DFT results

## orthorhombic Si2CN4 (Aea2), Na on the Si site (NaSi)
HSE06 results
r_min(Na–N), charge state q = -3: 2.23 Å
displacement of Na from the lattice site in charge state -3: 0.76 Å